Simulation summary

At the DFT-r2SCAN level, an added N atom (bonded to 4 W at 1.93 to 2.20 Å; in the electrode's outer plane that the polarization points towards) at N on O's site (in the electrode's outer plane that the polarization points towards) in a stack of W(001)/Hf₀.₅Zr₀.₅O₂ (orthorhombic)/W(001) + 6.0 O/nm² (remark: one small model of the interface; the stack has a lower, rebuilt form; includes a wider rearrangement of the stack; atoms move off their sites) shows a Bader charge of N (ground state) of -1.49 e.

According to HSE06-D3(BJ) on r²SCAN+rVV10 geometries, a bilayer of ZrSSe (Se-Zr-S from the bottom) on PtSe2 midway between AbC AcB and AbC BaC stacking (sites lettered from the bottom, anions in capitals, strained to a common lattice) (remark: not checked against measurements; sensitive to the layer spacing, which this method didn't relax) has an energy relative to AbC AcB stacking of 17.12 meV per unit cell.

According to TASK on r²SCAN geometries, cubic SrTiO3 (Pm-3m) with Cl on 1.23% of the O sites (6.2×10²⁰ cm⁻³) (periodic array of neutral dopants, at the undoped r2SCAN lattice, no spin-orbit coupling) (remark: not checked against measurements; forms that distort the whole host were lower) has a Fermi level above the conduction band edge (undoped host with as many electrons in rigid bands) of 0.102 eV and a density of states at the Fermi level (undoped host with as many electrons in rigid bands) of 1e+22 per eV per cm³.

At the CCSD(T)//ωB97X-D3(BJ) level, the gas-phase ion-pair formation e⁻ + Sn(allyl)2 → Sn(allyl)⁺ + allyl⁻ + e⁻ (remark: not checked against measurements) shows a thermochemical threshold energy at 0 K of 7.81 eV.